Calculated properties

At the r2SCAN+rVV10 level, Ba2 Hf1 Mg1 S5 [Cmc2_1, orthorhombic] shows a spontaneous polarization of 25.9 μC/cm2, an upper limit of the energy barrier to polarisation reversal of 48.2 meV atom⁻¹, a polar well depth ΔE per atom (upper bound) of 48.2 meV atom⁻¹, an upper limit on the intrinsic ferroelectric switching field Esw of 41.4 MV/cm and an energy of the nonpolar reference structure relative to the polar phase of 48.2 meV atom⁻¹.
According to r2SCAN+rVV10, As1 Cs3 [P6_3cm, hexagonal] has a spontaneous polarization of 1.7 μC/cm2, an upper limit of the energy barrier to polarisation reversal of 0.7 meV atom⁻¹, a polar well depth ΔE per atom (upper bound) of 0.7 meV atom⁻¹, an upper limit on the intrinsic ferroelectric switching field Esw of 2.4 MV/cm and an energy of the nonpolar reference structure relative to the polar phase of 0.7 meV atom⁻¹.
At the r2SCAN+U level, SrCo2V2O8 [I41cd] shows a spontaneous polarization of 8.5 μC/cm2 and an upper limit of the energy barrier to polarisation reversal of 1.5 meV atom⁻¹.
At the r2SCAN meta-GGA level, WO3 [P63cm] shows a spontaneous polarization of 42.8 μC/cm2, an upper limit of the energy barrier to polarisation reversal of 4.3 meV atom⁻¹, a polar well depth ΔE per atom (upper bound) of 4.3 meV atom⁻¹, an upper limit on the intrinsic ferroelectric switching field Esw of 1.7 MV/cm and an energy of the nonpolar reference structure relative to the polar phase of 4.3 meV atom⁻¹.
At the r2SCAN+U level, Al1 Cr1 O6 V2 [R3, rhombohedral] shows a spontaneous polarization of 110 μC/cm2 and an upper limit of the energy barrier to polarisation reversal of 222 meV atom⁻¹.
At the r2SCAN meta-GGA level, Ba3Gd4O9 [R3] shows a spontaneous polarization of 4.1 μC/cm2, an upper limit of the energy barrier to polarisation reversal of 0.0 meV atom⁻¹, a polar well depth ΔE per atom (upper bound) of 0.0 meV atom⁻¹ and an energy of the nonpolar reference structure relative to the polar phase of 0.0 meV atom⁻¹.
According to r2SCAN meta-GGA, Al1 Ca2 O5 Rh1 [Cmc2_1, orthorhombic] has a spontaneous polarization of 61.2 μC/cm2, an upper limit of the energy barrier to polarisation reversal of 86.0 meV atom⁻¹, a polar well depth ΔE per atom (upper bound) of 86.0 meV atom⁻¹, an upper limit on the intrinsic ferroelectric switching field Esw of 39.0 MV/cm and an energy of the nonpolar reference structure relative to the polar phase of 86.0 meV atom⁻¹.
According to r2SCAN+U, Mn1 O6 Sb1 Zn2 [P1, triclinic] has a spontaneous polarization of 50.5 μC/cm2 and an upper limit of the energy barrier to polarisation reversal of 17.5 meV atom⁻¹.